DFT results

crystal & symmetry & method & heat of formation [eV atom⁻¹] \\
\hline
dolomite-type MgCdC2O6 & R-3 & GGA-PBE & -1.70 \\